Simulation summary

AlN(0001), with OH on three in four of the top Al atoms and H2O on the rest, Cl atom (bonded to Si; accepting 2 H bonds from O; one of 2 alike) of intact adsorbed SiH2Cl2, coverage 1.00 per nm² by HSE06 ΔSCF on r2SCAN+rVV10 geometries (remark: not checked against measurements; the slab has an unscreened polarization field; the surface is metastable, as it has a lower form; at best metastable, as a reacted form is lower; a bond of the surface opens) => Cl 2p3/2 core-electron binding energy shift (ΔCEBE) relative to Cl bound to Si in an isolated SiH2Cl2 molecule -3.31 eV